DFT results

Compound & Space group & Functional & Result & experimental value \\
\hline
La$_{2}$Rh$_{4}$GaAl$_{3}$ & P$\bar{4}$m2 & PBEsol & density 7.565 g/cm³; mean distance to the nearest neighbour 2.630 Å; lattice constant a 4.297 Å; lattice constant c 9.985 Å; mean distance from the Rh site to its first shell of neighbours 2.486 Å & - \\
UAsTe & I4/mmm & PBEsol & density 10.35 g/cm³; mean distance to the nearest neighbour 2.945 Å; lattice constant a 4.101 Å; lattice constant c 16.81 Å; mean distance from the As site to its 8 nearest neighbours 2.880 Å & density 9.836 g/cm³ (UGeTe type, X-ray diffraction), a = 4.148, c = 17.256 Å (UGeTe type) \\